Within r2SCAN, La4CoAu (space group C2/c, no. 15) (remark: elastically unstable) is found to have a mass density of 7.23 g/cm³.
TiRuGe (space group Ima2, no. 46) was studied in r2SCAN, where its mass density equals 8.28 g/cm³.
Within r2SCAN+rVV10, Sb2S3 (space group P2_1/m, no. 11) is found to have a mass density of 4.48 g/cm³. In experiments on Sb2S3 (stibnite, Pnma), the density is 4.63 g/cm³ (calculated from X-ray cell).
Within r2SCAN, La8Rh3Ir (space group Cm, no. 8) (remark: elastically unstable) is found to have a mass density of 7.02 g/cm³.
Mg2AgSn2 (space group Cmmm, no. 65) was studied in r2SCAN (remark: elastically unstable), where its mass density equals 5.86 g/cm³.
WCo3 (space group Pmmn, no. 59) was studied in r2SCAN, where its mass density equals 12.9 g/cm³.
Within r2SCAN+rVV10, In2GaBi (space group P4/mmm, no. 123) (remark: elastically unstable) is found to have a mass density of 8.20 g/cm³.
TaFe2Pt (space group I-4m2, no. 119) was studied in r2SCAN, where its mass density equals 14.4 g/cm³.
Within r2SCAN, BaPdAs2 (space group Cmcm, no. 63) is found to have a mass density of 6.92 g/cm³.
RbLiPuCl6 (space group P-31c, no. 163) was studied in r2SCAN+rVV10, where its mass density equals 3.30 g/cm³.
Within r2SCAN+rVV10, C20H30Br2Th (space group Fmm2, no. 42) is found to have a mass density of 2.10 g/cm³.
LaAlGeO5 (space group C2/c) was studied in r2SCAN (remark: elastically unstable), where its mass density equals 5.52 g/cm³.
Within r2SCAN, Ba2AgGa3Ge4 (space group P-4m2, no. 115) is found to have a mass density of 6.41 g/cm³.
Within r2SCAN, MgTaVO6 (space group P4_2nm, no. 102) is found to have a mass density of 6.11 g/cm³.
Within r2SCAN, NbO2 (space group P2/c, no. 13) is found to have a mass density of 5.95 g/cm³. Measurements on NbO2 (I41/a) find a density of 5.9 g/cm³ (single crystal, 293 K).
PdCr3S6 (space group R-3, no. 148) was studied in r2SCAN (remark: elastically unstable), where its mass density equals 4.28 g/cm³.
Within r2SCAN, BaP4O11 (space group P2_1/c, no. 14) is found to have a mass density of 2.56 g/cm³.
Ce5C2Br9 (space group Pnma, no. 62) was studied in r2SCAN+U, where its mass density equals 5.12 g/cm³.
ScPO4 (space group P6_422, no. 181) was studied in r2SCAN, where its mass density equals 2.17 g/cm³. In the lab, ScPO4 (tetragonal, I41/amd) shows a density of 3.7 g/cm³.
BaIn2As2O7 (space group R32, no. 155) was studied in r2SCAN, where its mass density equals 4.32 g/cm³.
Within r2SCAN, La2HfPt3Ge4 (space group P-4m2, no. 115) is found to have a mass density of 10.9 g/cm³ and a B of 122 GPa.
HfZr3V8 (space group R3m, no. 160) was studied in r2SCAN (remark: elastically unstable), where its mass density equals 7.00 g/cm³.
Within r2SCAN, Ba3Sr4Ca2 (space group C2/m, no. 12) is found to have a mass density of 2.75 g/cm³.
Ag6TeSe2 (space group C2/c) was studied in r2SCAN, where its mass density equals 7.82 g/cm³.